First-principles data

MoONCl$_3$* dissociation to MoONCl$_2$* and Cl* on the Mo/N termination of β-Mo$_2$N(001)
functional: rev-vdW-DF2
Mo-Cl separation at the saddle point for the dissociating bond: 2.96 Å
imaginary frequency of the transition state (magnitude, rigid slab): 124 cm-1
net adsorbate charge at the transition state from Bader analysis: -2.54 e
zero-point vibrational energy correction to the forward reaction barrier: -0.01 eV